Computed values

| formula | space group | system | theory | remark | result |
|---|---|---|---|---|---|
| dimolybdenum carbide | Pbcn, no. 60 | B_i, P_B2H6 = P_H2 = 1 bar, solid solution only, compounds not considered | RPBE on rescaled r²SCAN geometries | not checked against measurements; beyond the dilute limit, so only a formal value | log10 of the solubility in B atoms per host atom (400 °C) -0.2; log10 of the solubility in B atoms per host atom (800 °C) 1.7 |
| amorphous In-Ga-O with In:Ga = 2:1 | - | O atom (bonded to 2 In and 2 Ga; 3.15 Å from the defect) at an O vacancy (charge 0; the missing O was bonded to 2 In and 1 Ga; nearest metals Ga at 1.5 Å, In at 1.9 Å, In at 2.4 Å, In at 3.2 Å and Ga at 3.3 Å) | DFT (r2SCAN) | not checked against measurements; a learned potential made the glass; with the core hole its sign may differ | initial-state O 1s binding-energy shift (relative to its element's mean in the defect-free film) 0.09 eV; initial-state O 1s binding-energy shift (relative to the same atom without the defect) -0.16 eV |
| cyclo[CH2CH2CHCHCH]* → CpH* + H* on Ir(100) | - | - | rev-vdW-DF2 | this method missed its lab check | activation barrier from the adsorbed reactant 0.12 eV |
| loss of the cyclic C(CH2)CHCHCHCHCH ligand from adsorbed Mo(cyclo-C(CH2)CHCHCHCHCH) to the Mo(110) surface, leaving Mo* | - | - | harmonic transition-state theory on RPBE//rev-vdW-DF2 | an adsorbate's ring lies on the surface, and has nearly left its metal | log10 of the forward rate constant in s⁻¹ (200 °C) 6.3; log10 of the forward rate constant in s⁻¹ (300 °C) 7.5; log10 of the forward rate constant in s⁻¹ (400 °C) 8.3 |
| hydroxylated m-HfO2(-111) with terminal and bridging OH coverages of 2.3 and 2.3 nm⁻² | - | F atom (bonded to C; one of 5 alike) of intact adsorbed hexafluoroacetylacetone (enol), at a coverage of 0.76/nm² | r²SCAN ΔSCF on r²SCAN+rVV10 geometries | not checked against measurements; at best metastable, as a reacted form is lower; a bond of the surface opens | core-level F 1s binding-energy shift (relative to F bonded to C in gaseous Hhfac, a mean over 5 such atoms) -0.96 eV; initial-state part of the F 1s shift (relative to F bonded to C in gaseous Hhfac, a mean over 5 such atoms) 0.08 eV; final-state (screening) part of the F 1s shift (relative to F bonded to C in gaseous Hhfac, a mean over 5 such atoms) -1.04 eV |
| the gas-phase dissociative electron attachment e⁻ + SePhCl → SeCl + Ph⁻ | - | - | ωB97M-V//ωB97X-D3(BJ) | not checked against measurements | thermochemical threshold energy at 0 K 1.97 eV |
| amorphous Ga-Zn-O with Ga:Zn = 5:1 | - | Zn atom (bonded to 4 O; 3.19 Å from the defect) at an O vacancy (charge +2; the missing O was bonded to 3 Ga; nearest metals Ga at 2.0 Å, Ga at 2.1 Å, Ga at 2.7 Å, Ga at 2.7 Å and Zn at 3.2 Å) | LAK on r²SCAN geometries | such values missed their lab check; a learned potential made the glass | quadrupole coupling C_Q of ⁶⁷Zn -27.4 MHz |
| amorphous multicomponent oxide with In, Ga and Zn cations in a mole ratio of 2:1:3 | - | O atom (bonded to 2 In and 2 Zn; 3.07 Å from the defect) at an O vacancy with one H 3.7 Å away (charge +1; as H on metal; the missing O was bonded to 3 In and 2 Zn; the metals nearest to the vacant site are Zn at 2.2 Å, In at 2.2 Å, In at 2.3 Å, In at 2.5 Å and Zn at 2.5 Å) | HSE06 on r²SCAN geometries | such values missed their lab check; a learned potential made the glass | quadrupole coupling C_Q of ¹⁷O -2.70 MHz |
| nickel monoaluminide | Pm-3m, no. 221 | Nb_Al | RPBE on r²SCAN geometries | not checked against measurements | solution energy (against bulk Nb and bulk Al) 1.39 eV |
| antimony telluride | - | recoil event initiated on the tellurium sublattice, tetradymite structure, 3-fold coordinated by Sb, 140-atom supercell at 0 K, r2SCAN+rVV10 lattice constants, recoil ~3° from [11-20] and 42° from a bond direction, impact parameter 0.2 Å with the Te atom 4.3 Å ahead | r²SCAN molecular dynamics | - | greatest kinetic energy of any other atom (after a recoil of 6.91 eV) 1.1 eV; greatest kinetic energy of any other atom (after a recoil of 7.57 eV) 1.2 eV; greatest kinetic energy of any other atom (after a recoil of 8.29 eV) 1.4 eV; greatest kinetic energy of any other atom (after a recoil of 9.95 eV) 2.3 eV; greatest kinetic energy of any other atom (after a recoil of 11.9 eV) 3.5 eV; greatest kinetic energy of any other atom (after a recoil of 13.1 eV) 4.2 eV |
| amorphous In-Zn-O with In:Zn = 2:1 | - | O atom (bonded to 2 In and 2 Zn; 2.86 Å from the defect) at an O vacancy (charge +2; the missing O was bonded to 1 In and 3 Zn; nearest metals Zn at 1.8 Å, Zn at 2.0 Å, In at 2.7 Å, Zn at 2.7 Å and In at 3.3 Å) | HSE06 on r²SCAN geometries | such values missed their lab check; a learned potential made the glass | quadrupole coupling C_Q of ¹⁷O 3.11 MHz |
| amorphous multicomponent oxide with In, Ga and Zn cations in a mole ratio of 2:1:1 | - | O atom (bonded to 2 In and 2 Zn; 3.28 Å from the defect) at an O vacancy (charge +2; the missing O was bonded to 3 In and 1 Zn; nearest metals In at 2.2 Å, In at 2.4 Å, In at 2.4 Å, Zn at 2.9 Å and Ga at 3.5 Å) | HSE06 on r²SCAN geometries | such values missed their lab check; a learned potential made the glass; includes a lasting rearrangement of the glass; the sign means little, as η is near 1 | quadrupole coupling C_Q of ¹⁷O 2.05 MHz |